At the r²SCAN level, Al2GaO6Rh in #148 shows an enthalpy of formation of -2.36 eV per atom.

According to r²SCAN, KBiF4 in I41/amd has an enthalpy of formation of -2.76 eV per atom.

At the r²SCAN level, Al9Ba4Sr2 in #166 shows an enthalpy of formation of -0.28 eV per atom.

At the r²SCAN level, Ba2BiPd in #225 shows an enthalpy of formation of -0.73 eV per atom.

According to r²SCAN, HfNi2Si2 in I4/mmm has an enthalpy of formation of -0.77 eV per atom.

According to r²SCAN, Ga2Ni2RuZn in #38 has an enthalpy of formation of -0.35 eV per atom.

According to r2SCAN+rVV10, MgO7P2Sr in #15 has an enthalpy of formation of -2.87 eV per atom.

At the r²SCAN level, In7NdRh2 in #123 shows an enthalpy of formation of -0.41 eV per atom.

According to r2SCAN+rVV10, KP3Si3 in #10 (spin-restricted) has an enthalpy of formation of -0.35 eV per atom.

According to r²SCAN, WNi2P3 in P-6m2 has an enthalpy of formation of -0.47 eV per atom.

At the r²SCAN level, AlLaMgS4 in #40 shows an enthalpy of formation of -1.84 eV per atom.

According to HSE06, LuInS3 in R-3 has an enthalpy of formation of -1.42 eV per atom.

According to GGA-PBE, B2IrRh in #187 has an enthalpy of formation of -0.30 eV per atom.

At the r²SCAN level, ordered Ga1.5Al0.5O3 in #33 shows an enthalpy of formation of -2.37 eV per atom.

According to r2SCAN+rVV10, BaGeHIn in #164 has an enthalpy of formation of -0.58 eV per atom.

At the r²SCAN level, Gd2ThC2I in P-3m1 shows an enthalpy of formation of -0.75 eV per atom.

According to r²SCAN, NiS4Zr2 in #6 has an enthalpy of formation of -1.57 eV per atom.

According to r²SCAN, AgBa2Pt2 in #64 has an enthalpy of formation of -0.69 eV per atom.

According to r²SCAN, AsCoZr in #62 has an enthalpy of formation of -0.86 eV per atom.

According to r²SCAN, elpasolite Cs2F6GaK has an enthalpy of formation of -3.09 eV per atom.

According to vdW-DF3-opt2, GeO in #14 has an enthalpy of formation of -1.32 eV per atom. As measured, GeO (phase not stated) has a formation enthalpy of -261.9 kJ/mol, or -1.357 eV/atom (298.15 K, brown form).

At the r2SCAN+D4 level, Cu3TaTe4 in P-43m shows an enthalpy of formation of -0.30 eV per atom.

According to r²SCAN, BaCu7Sc2 in #166 has an enthalpy of formation of -0.08 eV per atom.

At the r2SCAN+rVV10 level, F7InSn in #4 shows an enthalpy of formation of -2.77 eV per atom.

At the r2SCAN+rVV10 level, BeBr3Cu in #53 shows an enthalpy of formation of -0.80 eV per atom.

According to r²SCAN, Be2CsF5 in #213 has an enthalpy of formation of -3.44 eV per atom.

According to r²SCAN, AgMgPd2Sr in #59 (spin-restricted) has an enthalpy of formation of -0.47 eV per atom.

At the r²SCAN level, Ni3P4Ru3Sc in #174 shows an enthalpy of formation of -0.80 eV per atom.

According to r2SCAN+rVV10, AsGe9 in #160 has an enthalpy of formation of 0.07 eV per atom.

According to r²SCAN, PtAl3 in P63/mmc has an enthalpy of formation of -0.52 eV per atom.

At the r²SCAN level, PbRh2Th2 in #65 shows an enthalpy of formation of -0.87 eV per atom.

According to r²SCAN, InScSi in #63 has an enthalpy of formation of -0.48 eV per atom.